Relaxed structures from a DFT study of interstitial B at the Si core of the basal 90° Shockley partial in SiC (P63mc)

They can include metastable forms and reference structures, such as a clean host or a free molecule. Learned potentials proposed many of the starting structures, and made any amorphous part.

The defect in the dipole's cell (BC448Si448, charge -1), relaxed in r2SCAN:
897
Lattice="19.5527 -20.1928 -1.5565 17.7566 20.1928 1.5522 0 0 12.3107" pbc="T T T"
Si 8.973 -2.387 -0.185
C 8.888 -5.504 -0.064
C 17.594 -17.962 0.002
Si 19.379 -17.34 0.002
C 19.463 -15.447 -0.004
Si 15.95 -14.787 -0.003
Si 21.248 -14.824 -0.007
C 15.978 -12.897 -0.007
C 21.287 -12.922 -0.012
Si 14.212 -12.267 -0.009
Si 19.516 -12.287 -0.01
Si 24.854 -12.311 -0.021
C 14.208 -10.395 -0.012
C 19.521 -10.396 -0.011
C 24.865 -10.402 -0.017
Si 12.43 -9.788 -0.017
Si 17.743 -9.764 -0.011
Si 23.083 -9.758 -0.014
Si 28.432 -9.759 -0.021
C 12.411 -7.914 -0.021
C 17.719 -7.872 -0.011
C 23.071 -7.851 -0.013
C 28.44 -7.833 -0.018
Si 8.882 -7.354 -0.039
Si 14.17 -7.281 -0.013
Si 19.488 -7.241 -0.011
Si 24.854 -7.204 -0.014
Si 30.231 -7.2 -0.02
C 14.128 -5.404 -0.01
C 19.432 -5.353 -0.009
C 24.82 -5.302 -0.013
C 30.256 -5.287 -0.022
Si 10.643 -4.887 -0.02
Si 5.407 -4.814 -0.021
Si 15.873 -4.747 -0.007
Si 21.198 -4.709 -0.011
Si 32.078 -4.687 -0.007
Si 26.609 -4.627 -0.013
C 10.651 -3.056 -0.009
C 5.49 -2.928 -0.017
C 15.771 -2.857 0.001
C 21.078 -2.817 -0.011
C 32.167 -2.79 0.001
C 26.541 -2.72 -0.005
Si 13.987 -2.253 0.003
Si 3.79 -2.24 0.014
Si 19.263 -2.2 -0.005
Si 24.662 -2.129 -0.006
Si 30.378 -2.1 0.012
C 13.783 -0.366 0.028
C 19.042 -0.316 0.003
C 36.013 -0.302 0.012
Si 32.547 0.364 0.043
C 4.058 -0.347 0.078
C 30.774 -0.233 0.083
Si 5.933 0.242 0.126
Si 11.99 0.229 0.071
B 27.064 -0.09 1.197
Si 9.405 0.204 1.203
C 8.071 -3.028 1.363
C 8.969 2.095 1.414
C 20.241 -17.979 1.544
C 22.125 -15.466 1.533
C 16.819 -15.425 1.536
Si 23.923 -14.852 1.524
Si 18.593 -14.805 1.533
C 13.332 -12.872 1.529
C 18.629 -12.909 1.53
C 23.956 -12.941 1.521
Si 16.862 -12.276 1.53
Si 22.181 -12.296 1.526
C 11.551 -10.407 1.522
C 16.862 -10.394 1.528
C 22.191 -10.397 1.526
C 27.54 -10.41 1.518
Si 9.773 -9.807 1.516
Si 15.086 -9.772 1.527
Si 20.409 -9.762 1.528
Si 25.76 -9.755 1.522
C 9.764 -7.942 1.507
C 15.062 -7.89 1.525
C 20.389 -7.864 1.528
C 25.759 -7.837 1.524
Si 11.529 -7.324 1.523
Si 16.823 -7.255 1.528
Si 22.165 -7.227 1.527
Si 27.544 -7.182 1.523
C 6.255 -5.457 1.515
C 11.507 -5.463 1.528
C 16.77 -5.37 1.531
C 22.114 -5.335 1.528
C 27.544 -5.265 1.524
Si 8.028 -4.878 1.456
Si 13.24 -4.786 1.528
Si 18.525 -4.726 1.531
Si 23.891 -4.68 1.525
Si 29.368 -4.636 1.525
C 2.889 -2.872 1.545
C 13.165 -2.895 1.541
C 18.408 -2.834 1.535
C 23.776 -2.787 1.524
C 29.42 -2.739 1.53
Si 6.371 -2.359 1.528
Si 11.394 -2.311 1.526
Si 16.608 -2.217 1.542
Si 21.942 -2.18 1.528
C 21.696 -0.299 1.527
Si 19.899 0.323 1.536
Si 25.191 0.414 1.497
C 14.382 2.178 1.549
C 19.731 2.217 1.537
C 24.967 2.3 1.529
Si 5.185 2.796 1.547
Si 10.754 2.758 1.515
Si 16.156 2.821 1.544
Si 21.481 2.855 1.532
Si 26.716 2.89 1.54
C 5.252 4.696 1.537
C 10.689 4.66 1.529
C 16.069 4.712 1.539
C 21.401 4.743 1.534
C 26.688 4.793 1.541
Si 7.059 5.308 1.508
Si 12.471 5.317 1.537
Si 17.841 5.353 1.538
Si 23.157 5.387 1.533
Si 28.431 5.455 1.545
C 7.079 7.228 1.525
C 12.445 7.227 1.538
C 17.799 7.25 1.538
C 23.122 7.272 1.534
C 28.428 7.324 1.541
Si 10.656 7.856 1.535
Si 16.014 7.87 1.54
Si 21.346 7.88 1.536
Si 26.654 7.912 1.535
C 10.658 9.773 1.539
C 16.007 9.765 1.541
C 21.33 9.761 1.537
C 26.645 9.775 1.53
Si 14.229 10.405 1.542
Si 19.56 10.393 1.54
Si 24.869 10.379 1.533
C 24.865 12.249 1.532
C 14.25 12.312 1.546
C 19.572 12.285 1.544
Si 16.038 12.931 1.547
Si 21.347 12.896 1.541
C 21.389 14.778 1.544
Si 33.119 -2.169 1.55
Si 27.573 -2.062 1.58
C 11.154 -0.421 1.592
C 1.349 -0.317 1.562
C 16.388 -0.331 1.56
C 33.406 -0.279 1.562
Si 3.154 0.302 1.574
Si 14.569 0.285 1.584
Si 35.185 0.337 1.558
Si 29.978 0.426 1.638
C 3.358 2.193 1.557
C 30.101 2.328 1.559
Si 31.873 2.91 1.557
C 31.937 4.796 1.55
C 16.094 14.825 1.552
Si 17.889 15.45 1.552
C 18.004 17.346 1.562
Si 16.253 17.996 1.564
C 6.745 -0.524 1.762
C 28.314 -0.253 2.067
C 8.276 -0.527 2.473
Si 8.807 -2.358 2.906
Si 8.882 -7.341 3.041
C 8.877 -5.48 3.018
Si 10.616 -4.831 3.048
C 24.336 -0.258 3.044
Si 7.943 2.719 2.973
C 7.957 4.641 3.026
C 17.588 -17.961 3.081
Si 19.375 -17.34 3.08
C 19.46 -15.446 3.074
Si 15.961 -14.773 3.074
Si 21.246 -14.822 3.071
C 15.984 -12.889 3.07
C 21.286 -12.921 3.066
Si 14.213 -12.271 3.069
Si 19.514 -12.287 3.069
Si 24.857 -12.312 3.057
C 14.209 -10.399 3.066
C 19.521 -10.396 3.068
C 24.867 -10.402 3.061
Si 12.433 -9.793 3.061
Si 17.743 -9.765 3.068
Si 23.084 -9.758 3.064
Si 28.432 -9.757 3.058
C 12.417 -7.924 3.057
C 17.718 -7.873 3.067
C 23.073 -7.851 3.065
C 28.44 -7.83 3.063
Si 14.172 -7.282 3.062
Si 19.488 -7.242 3.068
Si 24.855 -7.202 3.063
Si 30.23 -7.196 3.069
C 14.13 -5.405 3.063
C 19.431 -5.353 3.069
C 24.823 -5.299 3.064
C 30.255 -5.278 3.078
Si 5.408 -4.82 3.065
Si 15.872 -4.746 3.07
Si 21.198 -4.709 3.067
Si 32.078 -4.683 3.075
Si 26.611 -4.624 3.059
C 5.495 -2.942 3.075
C 10.573 -2.936 3.056
C 15.766 -2.853 3.077
C 21.078 -2.817 3.069
C 32.168 -2.788 3.089
C 26.538 -2.712 3.061
Si 3.784 -2.249 3.085
Si 13.977 -2.247 3.085
Si 19.264 -2.2 3.073
Si 24.661 -2.127 3.05
Si 30.377 -2.072 3.082
C 3.973 -0.351 3.118
C 13.695 -0.365 3.139
C 19.051 -0.316 3.074
C 36.024 -0.301 3.103
C 30.859 -0.217 3.125
Si 0.515 0.321 3.11
Si 17.25 0.31 3.085
Si 22.541 0.345 3.059
Si 32.593 0.372 3.106
C 6.071 2.13 3.07
C 11.663 2.12 3.086
C 17.072 2.204 3.079
C 22.365 2.238 3.07
C 32.731 2.269 3.094
C 27.564 2.374 3.143
Si 2.493 2.83 3.1
Si 13.454 2.783 3.088
Si 18.831 2.839 3.074
Si 24.1 2.895 3.065
Si 34.499 2.877 3.091
Si 29.299 3.011 3.101
C 13.378 4.682 3.078
C 18.744 4.728 3.074
C 24.043 4.778 3.073
C 29.313 4.865 3.085
Si 9.761 5.28 3.064
Si 15.159 5.336 3.079
Si 20.506 5.367 3.072
Si 25.796 5.424 3.067
Si 31.081 5.446 3.087
C 9.76 7.208 3.073
C 15.123 7.239 3.079
C 20.464 7.258 3.074
C 25.775 7.3 3.07
Si 7.979 7.864 3.067
Si 13.334 7.863 3.079
Si 18.686 7.876 3.076
Si 23.999 7.894 3.071
Si 29.313 7.921 3.079
C 13.332 9.769 3.081
C 18.673 9.764 3.078
C 23.985 9.765 3.072
Si 11.552 10.423 3.078
Si 16.899 10.399 3.08
Si 22.213 10.386 3.076
C 11.567 12.346 3.082
C 16.918 12.297 3.084
C 22.217 12.267 3.078
Si 18.699 12.917 3.084
Si 23.99 12.866 3.07
Si 13.364 12.956 3.085
C 18.753 14.807 3.089
C 13.409 14.853 3.09
Si 20.537 15.426 3.086
Si 15.219 15.469 3.092
C 15.332 17.365 3.102
Si 18.911 17.979 3.102
Si 5.766 0.239 3.15
Si 11.82 0.22 3.187
Si 27.946 0.589 3.597
Si 8.339 0.213 4.295
C 8.057 -3.008 4.496
C 8.797 2.081 4.504
C 20.235 -17.978 4.62
C 22.123 -15.465 4.608
C 16.813 -15.43 4.615
Si 23.922 -14.85 4.599
Si 18.589 -14.808 4.614
C 13.328 -12.881 4.608
C 18.627 -12.912 4.609
C 23.955 -12.94 4.597
Si 16.86 -12.278 4.61
Si 22.18 -12.296 4.604
C 11.551 -10.406 4.6
C 16.861 -10.395 4.608
C 22.191 -10.397 4.604
C 27.539 -10.412 4.595
Si 9.773 -9.808 4.591
Si 15.085 -9.772 4.605
Si 20.409 -9.762 4.606
Si 25.761 -9.755 4.6
C 9.765 -7.944 4.579
C 15.061 -7.889 4.603
C 20.39 -7.862 4.606
C 25.759 -7.835 4.602
Si 11.527 -7.322 4.587
Si 16.822 -7.255 4.606
Si 22.167 -7.226 4.605
Si 27.544 -7.179 4.603
C 6.256 -5.463 4.596
C 11.505 -5.457 4.581
C 16.768 -5.37 4.608
C 22.118 -5.331 4.606
C 27.533 -5.252 4.608
Si 8.019 -4.869 4.555
Si 13.246 -4.797 4.603
Si 18.523 -4.726 4.608
Si 23.897 -4.674 4.604
Si 29.335 -4.594 4.607
C 2.891 -2.866 4.626
C 13.179 -2.917 4.613
C 18.406 -2.835 4.61
C 23.794 -2.777 4.605
C 29.331 -2.62 4.618
Si 11.414 -2.364 4.626
Si 6.376 -2.3 4.611
Si 16.609 -2.217 4.615
Si 21.945 -2.175 4.607
Si 33.125 -2.168 4.621
Si 27.371 -2.066 4.623
C 16.4 -0.331 4.621
C 21.691 -0.295 4.6
Si 14.594 0.287 4.638
Si 19.893 0.324 4.61
Si 35.176 0.339 4.643
Si 25.087 0.383 4.608
Si 30.015 0.562 4.595
C 3.372 2.188 4.642
C 14.398 2.181 4.621
C 19.724 2.218 4.612
C 24.963 2.285 4.616
C 30.176 2.42 4.639
Si 10.685 2.685 4.598
Si 5.205 2.781 4.632
Si 16.163 2.824 4.618
Si 21.472 2.857 4.606
Si 26.67 2.997 4.626
Si 31.917 2.952 4.634
C 10.657 4.62 4.609
C 5.259 4.686 4.617
C 16.073 4.714 4.616
C 21.398 4.746 4.609
C 31.956 4.824 4.626
C 26.664 4.852 4.624
Si 7.066 5.294 4.588
Si 12.454 5.297 4.614
Si 17.844 5.355 4.614
Si 23.149 5.405 4.602
Si 28.43 5.457 4.625
C 7.082 7.221 4.602
C 12.437 7.217 4.615
C 17.8 7.251 4.615
C 23.118 7.284 4.607
C 28.429 7.325 4.62
Si 10.654 7.857 4.612
Si 16.016 7.871 4.616
Si 21.343 7.885 4.612
Si 26.652 7.913 4.609
C 10.658 9.774 4.615
C 16.007 9.766 4.619
C 21.328 9.764 4.615
C 26.644 9.776 4.606
Si 14.23 10.407 4.619
Si 19.558 10.394 4.618
Si 24.868 10.382 4.609
C 14.25 12.313 4.622
C 19.57 12.285 4.622
C 24.866 12.254 4.608
Si 16.039 12.931 4.624
Si 21.345 12.896 4.619
C 16.095 14.825 4.629
C 21.387 14.777 4.622
Si 17.89 15.45 4.63
C 18.007 17.348 4.64
Si 16.257 17.996 4.643
C 6.594 -0.404 4.691
C 1.363 -0.317 4.659
C 26.832 -0.253 4.742
C 33.394 -0.278 4.652
Si 3.181 0.297 4.677
C 11.023 -0.534 4.836
C 9.482 -0.555 5.514
Si 8.973 -2.387 5.971
Si 21.246 -14.825 6.149
C 15.973 -12.903 6.147
C 21.286 -12.923 6.144
Si 14.208 -12.274 6.147
Si 19.514 -12.288 6.146
Si 24.854 -12.311 6.135
C 14.206 -10.399 6.143
C 19.521 -10.397 6.145
C 24.865 -10.402 6.138
Si 12.43 -9.788 6.139
Si 17.743 -9.764 6.145
Si 23.083 -9.758 6.142
Si 28.433 -9.761 6.134
C 12.411 -7.914 6.134
C 17.718 -7.873 6.145
C 23.073 -7.85 6.143
C 28.442 -7.837 6.137
Si 8.882 -7.354 6.117
Si 14.17 -7.281 6.142
Si 19.487 -7.242 6.145
Si 24.856 -7.203 6.142
Si 30.232 -7.202 6.134
C 8.888 -5.505 6.091
C 14.128 -5.404 6.146
C 19.43 -5.353 6.146
C 24.824 -5.298 6.145
C 30.258 -5.287 6.133
Si 10.643 -4.887 6.135
Si 5.407 -4.814 6.134
Si 15.872 -4.747 6.148
Si 21.195 -4.709 6.144
Si 32.079 -4.685 6.146
C 10.651 -3.056 6.146
C 5.49 -2.927 6.139
C 21.071 -2.817 6.142
C 32.166 -2.784 6.15
Si 19.258 -2.199 6.148
Si 30.382 -2.098 6.144
C 11.69 2.122 6.141
C 22.347 2.243 6.146
Si 7.955 2.723 6.092
Si 24.065 2.934 6.133
C 7.96 4.644 6.125
C 24.028 4.808 6.138
Si 9.761 5.284 6.143
Si 20.505 5.369 6.15
Si 25.778 5.461 6.148
C 9.761 7.21 6.15
C 25.768 7.324 6.15
Si 7.979 7.863 6.144
Si 23.992 7.904 6.149
C 23.981 9.771 6.149
Si 23.99 12.864 6.15
C 17.582 -17.964 6.161
Si 19.372 -17.343 6.159
C 19.459 -15.45 6.153
Si 15.942 -14.794 6.151
Si 26.613 -4.628 6.161
C 15.771 -2.856 6.155
C 26.554 -2.705 6.197
Si 13.987 -2.253 6.158
Si 3.79 -2.24 6.171
Si 24.64 -2.121 6.167
C 13.783 -0.365 6.182
C 4.058 -0.347 6.235
C 19.037 -0.314 6.151
C 24.272 -0.26 6.159
C 36.006 -0.301 6.185
C 30.717 -0.215 6.164
Si 11.991 0.229 6.226
Si 0.497 0.322 6.188
Si 17.235 0.31 6.163
Si 22.506 0.345 6.152
Si 32.524 0.372 6.168
C 6.102 2.139 6.187
C 17.067 2.204 6.159
C 32.718 2.262 6.174
C 27.521 2.393 6.168
Si 2.488 2.833 6.175
Si 13.467 2.795 6.152
Si 18.827 2.839 6.153
Si 34.492 2.871 6.173
Si 29.282 2.971 6.168
C 13.384 4.689 6.153
C 18.742 4.728 6.152
C 29.3 4.84 6.167
Si 15.163 5.339 6.153
Si 31.071 5.434 6.163
C 15.125 7.241 6.155
C 20.465 7.26 6.152
Si 13.336 7.861 6.153
Si 18.685 7.876 6.154
Si 29.313 7.924 6.157
C 13.334 9.767 6.156
C 18.672 9.764 6.157
Si 11.555 10.418 6.155
Si 16.898 10.399 6.158
Si 22.21 10.389 6.153
C 11.572 12.336 6.158
C 16.917 12.298 6.163
C 22.215 12.269 6.156
Si 18.698 12.918 6.162
Si 13.366 12.954 6.162
C 18.752 14.808 6.167
C 13.414 14.852 6.167
Si 20.538 15.429 6.165
Si 15.221 15.469 6.169
C 15.335 17.365 6.178
Si 18.912 17.979 6.184
Si 5.934 0.242 6.282
Si 27.205 0.569 6.344
Si 9.406 0.204 7.358
C 8.071 -3.029 7.518
Si 8.028 -4.878 7.612
C 8.969 2.095 7.569
C 20.236 -17.981 7.699
C 22.123 -15.468 7.689
C 16.808 -15.433 7.69
Si 23.922 -14.852 7.679
Si 18.586 -14.81 7.689
C 13.327 -12.884 7.685
C 18.625 -12.913 7.685
C 23.955 -12.941 7.676
Si 16.858 -12.281 7.685
Si 22.18 -12.297 7.682
C 11.551 -10.406 7.678
C 16.861 -10.397 7.683
C 22.191 -10.398 7.681
C 27.54 -10.412 7.673
Si 9.773 -9.807 7.673
Si 15.085 -9.774 7.681
Si 20.408 -9.763 7.683
Si 25.76 -9.757 7.677
C 9.764 -7.942 7.663
C 15.062 -7.891 7.68
C 20.388 -7.865 7.684
C 25.76 -7.838 7.679
Si 11.529 -7.324 7.679
Si 16.823 -7.255 7.683
Si 22.164 -7.228 7.682
Si 27.548 -7.193 7.678
C 6.256 -5.457 7.67
C 11.507 -5.463 7.683
C 16.769 -5.37 7.686
C 22.111 -5.337 7.683
C 27.554 -5.28 7.68
Si 13.24 -4.786 7.684
Si 18.524 -4.726 7.686
Si 23.885 -4.682 7.68
Si 29.38 -4.656 7.686
C 2.888 -2.872 7.701
C 13.166 -2.895 7.696
C 18.406 -2.833 7.69
C 23.756 -2.795 7.677
C 29.448 -2.758 7.694
Si 6.372 -2.359 7.683
Si 11.395 -2.311 7.681
Si 16.608 -2.216 7.697
Si 21.926 -2.176 7.682
Si 33.102 -2.169 7.704
Si 27.646 -2.114 7.679
C 11.155 -0.421 7.747
C 1.348 -0.318 7.721
C 16.388 -0.33 7.715
C 21.655 -0.297 7.679
C 28.183 -0.26 7.654
C 33.327 -0.275 7.728
Si 3.154 0.301 7.731
Si 14.569 0.285 7.738
Si 19.877 0.326 7.689
Si 35.145 0.338 7.72
Si 29.913 0.406 7.716
Si 25.112 0.554 7.67
C 3.357 2.193 7.713
C 14.383 2.178 7.704
C 19.72 2.22 7.692
C 30.09 2.292 7.706
C 24.908 2.411 7.682
Si 5.185 2.796 7.703
Si 10.754 2.758 7.67
Si 16.156 2.821 7.699
Si 21.468 2.861 7.688
Si 31.862 2.896 7.708
Si 26.649 3.045 7.684
C 5.252 4.696 7.693
C 10.69 4.66 7.685
C 16.07 4.712 7.694
C 21.396 4.748 7.689
C 31.925 4.783 7.703
C 26.661 4.885 7.69
Si 7.059 5.307 7.664
Si 12.472 5.317 7.692
Si 17.842 5.354 7.693
Si 23.146 5.404 7.689
Si 28.431 5.465 7.7
C 7.079 7.228 7.68
C 12.445 7.227 7.693
C 17.8 7.25 7.694
C 23.118 7.285 7.69
C 28.43 7.33 7.697
Si 10.656 7.855 7.69
Si 16.015 7.87 7.695
Si 21.342 7.885 7.691
Si 26.651 7.92 7.69
C 10.659 9.772 7.693
C 16.007 9.765 7.697
C 21.328 9.764 7.693
C 26.645 9.781 7.686
Si 14.229 10.405 7.697
Si 19.558 10.395 7.696
Si 24.866 10.382 7.689
C 14.249 12.312 7.701
C 19.571 12.286 7.699
C 24.865 12.25 7.687
Si 16.038 12.932 7.703
Si 21.346 12.897 7.696
C 16.093 14.826 7.709
C 21.388 14.78 7.699
Si 17.888 15.45 7.708
C 18.002 17.347 7.719
Si 16.25 17.996 7.721
C 6.746 -0.524 7.917
C 8.277 -0.528 8.628
Si 27.184 0.572 8.945
Si 8.807 -2.358 9.061
Si 7.944 2.719 9.128
C 17.578 -17.963 9.235
Si 19.369 -17.342 9.234
C 19.456 -15.448 9.228
Si 15.952 -14.782 9.229
Si 21.244 -14.824 9.225
C 15.98 -12.896 9.225
C 21.284 -12.922 9.221
Si 14.212 -12.273 9.223
Si 19.513 -12.288 9.223
Si 24.856 -12.313 9.212
C 14.209 -10.4 9.22
C 19.52 -10.397 9.222
C 24.867 -10.403 9.216
Si 12.433 -9.793 9.217
Si 17.742 -9.766 9.222
Si 23.084 -9.759 9.219
Si 28.433 -9.762 9.214
C 12.417 -7.924 9.213
C 17.718 -7.874 9.222
C 23.072 -7.851 9.22
C 28.442 -7.838 9.218
Si 8.882 -7.341 9.198
Si 14.172 -7.282 9.217
Si 19.487 -7.242 9.222
Si 24.855 -7.204 9.218
Si 30.232 -7.204 9.227
C 8.877 -5.48 9.174
C 14.13 -5.405 9.219
C 19.43 -5.353 9.224
C 24.822 -5.3 9.216
C 30.257 -5.288 9.239
Si 5.408 -4.82 9.22
Si 10.616 -4.831 9.204
Si 15.872 -4.745 9.225
Si 21.195 -4.709 9.223
Si 32.075 -4.685 9.233
Si 26.612 -4.632 9.198
C 5.496 -2.942 9.23
C 10.574 -2.936 9.211
C 15.767 -2.852 9.233
C 21.072 -2.817 9.225
C 32.158 -2.783 9.248
C 26.55 -2.712 9.158
Si 3.784 -2.249 9.24
Si 13.978 -2.247 9.24
Si 19.26 -2.199 9.23
Si 24.635 -2.119 9.189
C 19.043 -0.314 9.234
C 24.251 -0.26 9.176
Si 17.246 0.311 9.243
Si 22.494 0.345 9.209
C 6.071 2.13 9.226
C 11.663 2.12 9.241
C 17.071 2.204 9.237
C 22.345 2.243 9.228
C 27.516 2.388 9.197
Si 13.455 2.783 9.244
Si 18.829 2.84 9.233
Si 24.065 2.932 9.234
Si 34.482 2.868 9.247
Si 29.275 2.957 9.24
C 7.957 4.641 9.181
C 13.379 4.682 9.234
C 18.744 4.729 9.232
C 24.027 4.806 9.237
C 29.299 4.83 9.237
Si 9.761 5.28 9.219
Si 15.16 5.335 9.235
Si 20.506 5.369 9.231
Si 31.068 5.429 9.243
Si 25.777 5.461 9.232
C 9.76 7.208 9.228
C 15.123 7.239 9.234
C 20.465 7.26 9.231
C 25.767 7.324 9.23
Si 7.979 7.862 9.222
Si 13.335 7.862 9.234
Si 18.686 7.876 9.233
Si 23.992 7.903 9.231
Si 29.313 7.923 9.235
C 13.332 9.768 9.236
C 18.672 9.764 9.234
C 23.981 9.771 9.229
Si 11.553 10.421 9.234
Si 16.899 10.399 9.236
Si 22.21 10.389 9.232
C 11.567 12.345 9.237
C 16.918 12.298 9.24
C 22.216 12.27 9.234
Si 18.698 12.918 9.24
Si 23.989 12.866 9.226
Si 13.363 12.956 9.24
C 18.752 14.808 9.245
C 13.407 14.857 9.246
Si 20.537 15.426 9.242
Si 15.216 15.472 9.248
Si 30.368 -2.102 9.26
C 3.975 -0.351 9.273
C 13.697 -0.365 9.295
C 36.005 -0.302 9.254
C 30.651 -0.213 9.313
Si 5.767 0.239 9.305
Si 11.82 0.22 9.342
Si 0.505 0.32 9.263
Si 32.485 0.372 9.277
C 32.703 2.259 9.25
Si 2.49 2.829 9.255
C 15.32 17.371 9.257
Si 18.91 17.979 9.258
Si 8.34 0.213 10.45
C 26.816 -0.253 10.512
Si 9.774 -9.809 10.748
C 9.765 -7.945 10.736
Si 11.527 -7.322 10.742
C 11.505 -5.457 10.736
Si 8.019 -4.869 10.71
C 8.057 -3.008 10.651
Si 27.353 -2.065 10.733
Si 25.073 0.376 10.716
C 8.797 2.081 10.659
C 24.962 2.282 10.749
Si 26.669 2.996 10.743
Si 7.066 5.294 10.743
C 20.236 -17.978 10.771
C 22.123 -15.465 10.762
C 16.813 -15.43 10.77
Si 23.922 -14.85 10.754
Si 18.589 -14.808 10.768
C 13.332 -12.875 10.764
C 18.627 -12.912 10.764
C 23.955 -12.94 10.752
Si 16.86 -12.279 10.764
Si 22.18 -12.297 10.758
C 11.551 -10.409 10.756
C 16.861 -10.395 10.762
C 22.19 -10.398 10.758
C 27.539 -10.412 10.751
Si 15.085 -9.772 10.759
Si 20.409 -9.762 10.76
Si 25.76 -9.756 10.755
C 15.061 -7.888 10.758
C 20.389 -7.863 10.761
C 25.758 -7.837 10.757
Si 16.823 -7.255 10.761
Si 22.167 -7.226 10.76
Si 27.543 -7.183 10.754
C 6.256 -5.464 10.752
C 16.768 -5.37 10.763
C 22.118 -5.332 10.76
C 27.532 -5.26 10.751
Si 13.246 -4.797 10.758
Si 18.524 -4.726 10.764
Si 23.897 -4.675 10.757
Si 29.33 -4.601 10.766
C 2.891 -2.867 10.78
C 13.18 -2.917 10.768
C 18.406 -2.834 10.768
C 23.792 -2.779 10.752
C 29.325 -2.627 10.774
Si 11.414 -2.364 10.781
Si 6.376 -2.3 10.766
Si 16.609 -2.217 10.772
Si 21.944 -2.175 10.759
Si 33.116 -2.17 10.783
C 6.595 -0.404 10.846
C 1.363 -0.318 10.808
C 16.401 -0.331 10.78
C 21.68 -0.296 10.765
C 33.352 -0.278 10.795
Si 3.182 0.297 10.83
Si 14.594 0.287 10.796
Si 19.889 0.324 10.773
Si 35.154 0.338 10.789
C 3.372 2.187 10.796
C 14.398 2.181 10.778
C 19.723 2.218 10.773
C 30.142 2.381 10.789
Si 10.685 2.685 10.754
Si 5.205 2.781 10.786
Si 16.163 2.824 10.775
Si 21.471 2.858 10.771
Si 31.891 2.932 10.789
C 10.657 4.62 10.764
C 5.259 4.686 10.772
C 16.073 4.714 10.772
C 21.398 4.746 10.771
C 31.944 4.809 10.783
C 26.661 4.852 10.757
Si 12.454 5.296 10.77
Si 17.844 5.355 10.771
Si 23.149 5.404 10.775
Si 28.43 5.451 10.776
C 7.082 7.22 10.758
C 12.437 7.216 10.771
C 17.801 7.251 10.771
C 23.118 7.283 10.772
C 28.429 7.321 10.771
Si 10.654 7.855 10.767
Si 16.016 7.87 10.772
Si 21.343 7.884 10.771
Si 26.652 7.911 10.771
C 10.659 9.772 10.771
C 16.007 9.766 10.774
C 21.328 9.764 10.771
C 26.644 9.774 10.765
Si 14.23 10.407 10.774
Si 19.558 10.394 10.774
Si 24.869 10.382 10.767
C 14.25 12.313 10.777
C 19.57 12.285 10.777
C 24.866 12.253 10.764
Si 16.038 12.933 10.779
Si 21.346 12.896 10.775
C 16.093 14.827 10.784
C 21.388 14.777 10.778
Si 17.889 15.451 10.785
C 18.002 17.35 10.795
Si 16.249 17.996 10.798
Si 29.925 0.529 10.926
C 11.023 -0.534 10.992
C 9.482 -0.555 11.669
Si 27.748 0.577 11.835
C 27.558 2.412 12.241
Si 7.955 2.723 12.247
C 24.317 -0.262 12.286
Si 0.501 0.322 12.333
Si 17.237 0.309 12.324
Si 22.533 0.343 12.298
C 6.102 2.139 12.342
C 11.69 2.121 12.297
C 17.068 2.203 12.317
C 22.365 2.238 12.303
C 32.714 2.26 12.331
Si 2.488 2.833 12.328
Si 13.467 2.795 12.307
Si 18.829 2.838 12.312
Si 24.101 2.893 12.303
Si 34.489 2.871 12.329
Si 29.293 3.004 12.318
C 7.96 4.644 12.281
C 13.383 4.688 12.309
C 18.743 4.727 12.31
C 24.043 4.777 12.304
C 29.313 4.861 12.321
Si 9.761 5.283 12.299
Si 15.162 5.338 12.309
Si 20.506 5.367 12.309
Si 25.797 5.419 12.317
Si 31.078 5.443 12.322
C 9.761 7.21 12.305
C 15.125 7.24 12.31
C 20.464 7.258 12.309
C 25.775 7.297 12.312
Si 7.979 7.863 12.3
Si 13.335 7.861 12.309
Si 18.685 7.876 12.311
Si 24 7.893 12.309
Si 29.313 7.919 12.312
C 13.334 9.766 12.311
C 18.672 9.763 12.312
C 23.986 9.764 12.306
Si 11.555 10.417 12.311
Si 16.899 10.399 12.314
Si 22.213 10.385 12.309
C 11.573 12.333 12.315
C 16.918 12.298 12.317
C 22.217 12.266 12.311
Si 18.699 12.917 12.317
Si 23.991 12.863 12.305
Si 13.366 12.953 12.318
C 18.752 14.808 12.322
C 13.413 14.852 12.323
Si 20.538 15.428 12.32
Si 15.219 15.469 12.326
C 15.329 17.367 12.335
Si 18.912 17.979 12.337
